DFT results

Q: What does r2SCAN meta-GGA give for RbPuP2S7 (P21/c)?
A: The shear modulus is 11.4 GPa, the Young's modulus (Y) is 29.1 GPa, the Poisson's ratio is 0.28, the ρ_calc is 3.61 g/cm^3, the bulk modulus (K) is 20.9 GPa and the universal anisotropy index A^U is 0.86.

Q: What does r2SCAN meta-GGA give for intermetallic SrAgSn2 (Cmcm)?
A: The average interband ε₂ between 800 and 2500 nm is 18.

Task: estimate the r2SCAN meta-GGA result for NiCu2Al3 (P4/mmm).
Answer: width of the photon-energy range with hyperbolic dispersion 0.00 eV and average interband ε₂ between 800 and 2500 nm 23

Task: estimate the r2SCAN meta-GGA result for nickel iron selenide (Ni2FeSe4) (C2/m).
Answer: magnetization 0.17 T and electron spin polarisation at εF -63 %